DFT results

compound & space group & system & functional & remark & result \\
\hline
GaAlO3 & R-3 & (10-11) surface, 4.0 Å film & optB88-vdW & - & ionisation energy 6.49 eV \\
AgAuPt$_2$ & C2/m & - & WC & - & electronic density of states near the Fermi level (within about 0.2 eV) 0.486 states/eV per atom \\
Al$_2$PSb (11-20) & R3m & t$_{film}$ = 8.3 Å & PBEsol & - & ionisation energy 5.17 eV \\
Sc$_3$BiSe$_2$TeS$_3$ & - & ultrathin sheet & PBE & - & formation energy per atom -1.34 eV atom⁻¹ \\
ordered GaTe₀.₂₅Se₀.₂₅S₀.₅ & Cm & freestanding sheet, 2L & rev-vdW-DF2 & - & hole eff. mass (directional harmonic avg.) 0.212 m₀ \\
MoTi$_3$N$_2$ & Imm2 & - & PET-OMat-S (machine-learned potential) & without LO-TO splitting & highest-frequency Γ mode without LO–TO splitting 633 cm-1 \\
NiSi & - & (001) film, about 11 Å thick & PBE & - & electronic density of states near the Fermi level (within about 0.2 eV) 0.377 states/eV per atom \\
ZnCdO$_2$ (11-20) & R3m & t$_{film}$ = 10.0 Å & LDA & - & nearest-neighbor distance averaged over all atoms 1.953 Å; slab thickness between the outermost nuclei 8.817 Å; shortest interatomic distance 1.833 Å \\
Co4GeSi3 & R3 & neutral Ge vacancy, 32-atom cell & PBEsol & doubtful: the moment doesn't fit the electron count, so bands are partly filled on this k-mesh & net magnetic moment of the simulation cell (spin only) 3.559 Bohr magnetons; largest single-site spin moment (m$_{max}$) 0.404 Bohr magnetons \\
Ga8Te3Se3S2 & Pm & - & r2SCAN & - & conduction-band effective mass 0.19 m₀ \\
germanium telluride & - & (11-20) slab, around 13 angstroms thick, outermost germanium swapped out for tin & r2SCAN & - & calculated minimum vertical band gap 0.321 eV \\
GaInSe$_2$ & P3m1 & ultrathin sheet, 1 monolayer & PBE+D3(BJ) & - & cleaving energy 0.30 J/m² \\
SrHfO3 & Pnma & (100) surface, 8.7 Å film & PBEsol & - & surface formation energy 1.36 J/m² \\
Al$_4$CuPt & I422 & substitutional Cd impurity at the Al site, substituted fraction x = 1/16 & LDA & - & electronic density of states near the Fermi level (within about 0.4 eV) 0.356 states/eV per atom \\
zirconia & P4$_2$/nmc & substitutional Nb impurity at the Zr site, substituted fraction x = 1/8 & SevenNet-l3i5 (machine-learned potential) & - & substitution energy E$_{sub}$ 3.12 eV \\
NaAg2 & P6/mmm & In substituting for Ag, 1 in 18 & optB86b-vdW & doubtful: it includes the strain energy of another functional's geometry & substitution energy E$_{sub}$ -0.28 eV \\
Sn$_2$Pb$_2$Se$_3$S & I4/mmm & - & PET-OMAD-S (machine-learned potential) & - & B$_0$ 51 GPa \\
PdPt$_3$Si$_2$ & Amm2 & neutral Si-on-Pd antisite defect (site 1 of 2), 36 atoms per supercell, pure elements as reference & PET-MAD-S 1.6 (machine-learned potential) & - & formation enthalpy 1.95 eV \\
BaPd2As2 & P4/mmm & Sb substituting for As, 25% Sb & r2SCAN & - & a 4.424 Å; unit cell dimension c 5.932 Å; average distance from the dopant site to its 6 nearest neighbors 2.778 Å; volumetric strain based on volume per atom 4.308 % \\
SiSSe & P3m1 & sheet, 1 layer & r2SCAN+rVV10 & - & calculated bandgap energy 0.94 eV \\
ZrBeB & - & (11-20) slab, around 8 Å in thickness, indices relative to the ordered structure's axes, outermost Be exchanged for Ga & PBEsol & - & calculated bandgap energy 0.00 eV \\
NbTaP$_2$ (100) & Imm2 & t$_{film}$ = 9.9 Å & PBEsol & - & work function 4.71 eV \\
Sn2SiGe7 & Cm & neutral Sn vacancy (next to 3 Ge and 1 Si), 30-atom cell, from the pure elements & SevenNet-0 (machine-learned potential) & - & formation enthalpy 1.30 eV \\
CdPb$_3$Te$_4$ & C2/m & - & PBE & doubtful: it includes the strain energy of another functional's geometry & formation energy per atom -0.36 eV atom⁻¹ \\